Computed values

We ran r2SCAN on AlGa₃P₂Sb₂ [P3m1] (+2% [112̄0] uniaxial strain) and found that its V/N is 25 A^3/atom.